Q: What does r2SCAN+rVV10 give for CdNa₆Te₄ (P4̄2m)?
A: The lowest zone-center optical phonon frequency is 49 1/cm, the maximum zone-center phonon frequency with LO-TO splitting is 209 1/cm and the mean polar phonon frequency is 113 1/cm.

Task: estimate the r2SCAN+rVV10 result for ZnAg₂GeS₄ (Pmn2₁).
Answer: lowest zone-center optical phonon frequency 30 1/cm and maximum zone-center phonon frequency with LO-TO splitting 413 1/cm

Task: estimate the r2SCAN+rVV10 result for TeSeO₄ (P2₁).
Answer: lowest zone-center optical phonon frequency 38 1/cm, maximum zone-center phonon frequency with LO-TO splitting 907 1/cm and lowest principal static relative permittivity 20.91

Task: estimate the r2SCAN+rVV10 result for SnBeNaF₇ (P2₁/c).
Answer: lowest zone-center optical phonon frequency 22 1/cm and maximum zone-center phonon frequency with LO-TO splitting 989 1/cm

Task: estimate the r2SCAN+rVV10 result for anti-K2NiF4-type Sr₄P₂O.
Answer: lowest zone-center optical phonon frequency 60 1/cm, maximum zone-center phonon frequency with LO-TO splitting 428 1/cm and mean polar phonon frequency 83 1/cm

Task: estimate the r2SCAN+D4 result for La₂GeI₂ (R3̄m).
Answer: lowest zone-center optical phonon frequency 53 1/cm, maximum zone-center phonon frequency with LO-TO splitting 193 1/cm and mean polar phonon frequency 100 1/cm

Q: What does r2SCAN+rVV10 give for RbAuBr3 (C2/m)?
A: The lowest zone-center optical phonon frequency is 32 1/cm, the maximum zone-center phonon frequency with LO-TO splitting is 242 1/cm and the mean polar phonon frequency is 53 1/cm.

Task: estimate the DFT-PBEsol result for Mg₂Y₃Sr (P6/mmm).
Answer: lowest zone-center optical phonon frequency -53 1/cm and highest Γ-point phonon frequency without LO–TO splitting 246 1/cm

Task: estimate the r2SCAN+rVV10 result for tin monosulfide (I4₁/amd).
Answer: lowest zone-center optical phonon frequency -82 1/cm and maximum zone-center phonon frequency with LO-TO splitting 297 1/cm

Q: What does r2SCAN+rVV10 give for TaCu₂KS₄ (P2)?
A: The lowest zone-center optical phonon frequency is 85 1/cm and the maximum zone-center phonon frequency with LO-TO splitting is 436 1/cm.

Task: estimate the r2SCAN+rVV10 result for rubidium dibromoiodide (C2/m).
Answer: lowest zone-center optical phonon frequency 51 1/cm and maximum zone-center phonon frequency with LO-TO splitting 204 1/cm

Q: What does r2SCAN+rVV10 give for Na2AlBS4 (C2/c)?
A: The lowest zone-center optical phonon frequency is 52 1/cm, the maximum zone-center phonon frequency with LO-TO splitting is 701 1/cm and the mean polar phonon frequency is 130 1/cm.

Q: What does r2SCAN+rVV10 give for LiBr₂ (I4/mmm)?
A: The lowest zone-center optical phonon frequency is 9 1/cm and the maximum zone-center phonon frequency with LO-TO splitting is 304 1/cm.

Task: estimate the r2SCAN+rVV10 result for gold oxychloride (P2₁/c).
Answer: lowest zone-center optical phonon frequency 73 1/cm and maximum zone-center phonon frequency with LO-TO splitting 656 1/cm

Q: What does r2SCAN+rVV10 give for TlNaO (R3m)?
A: The lowest zone-center optical phonon frequency is 113 1/cm, the maximum zone-center phonon frequency with LO-TO splitting is 440 1/cm, the wavenumber of the lowest infrared-active vibration is 113 1/cm and the Δn(0) is 1.09.

Q: What does r2SCAN+rVV10 give for ZrBaN₂ (P4/nmm)?
A: The lowest zone-center optical phonon frequency is 81 1/cm, the maximum zone-center phonon frequency with LO-TO splitting is 753 1/cm and the mean polar phonon frequency is 112 1/cm.

Task: estimate the r2SCAN+rVV10 result for Pb₂LiCsTe₃ (R3m).
Answer: lowest zone-center optical phonon frequency 34 1/cm and maximum zone-center phonon frequency with LO-TO splitting 338 1/cm

Task: estimate the r2SCAN+rVV10 result for K2AgAs (Cmcm).
Answer: lowest zone-center optical phonon frequency 67 1/cm and maximum zone-center phonon frequency with LO-TO splitting 241 1/cm

Q: What does r2SCAN+rVV10 give for wadeite-type potassium tetrasilicate?
A: The lowest zone-center optical phonon frequency is 89 1/cm and the maximum zone-center phonon frequency with LO-TO splitting is 1209 1/cm.

Task: estimate the r2SCAN+rVV10 result for Tl2I3Br (C2/m).
Answer: lowest zone-center optical phonon frequency 15 1/cm and maximum zone-center phonon frequency with LO-TO splitting 163 1/cm

Task: estimate the r2SCAN+D4 result for LaIO₄ (Pc).
Answer: lowest zone-center optical phonon frequency 13 1/cm, maximum zone-center phonon frequency with LO-TO splitting 814 1/cm and lowest principal static relative permittivity 16.16

Q: What does r2SCAN+rVV10 give for CsBe2(BO3)F2 (R32)?
A: The lowest zone-center optical phonon frequency is 72 1/cm and the maximum zone-center phonon frequency with LO-TO splitting is 1383 1/cm.

Task: estimate the r2SCAN+rVV10 result for ScAgP₂S₆ (P3̄1c).
Answer: lowest zone-center optical phonon frequency 27 1/cm, maximum zone-center phonon frequency with LO-TO splitting 599 1/cm and lowest principal static relative permittivity 5.39

Task: estimate the DFT-PBEsol result for Ti₃ZrH₄ (Cmmm).
Answer: lowest zone-center optical phonon frequency 145 1/cm, highest Γ-point phonon frequency without LO–TO splitting 1425 1/cm and vibrational frequency of hydrogen moving in phase with its own copies 1312 1/cm